formula  symmetry  case  functional  specific surface energy [J m-2]
ordered PbS₀.₅Se₀.₅(100) surface  Pmn2₁, No. 31  film thickness 8.6 Å  MACE-MPA-0 (machine-learned potential)  0.2
barium strontium rhodium germanide BaSrRhGe  R3m, No. 160  (112̄0) surface, film thickness 8.6 Å  DFT (PBEsol)  0.6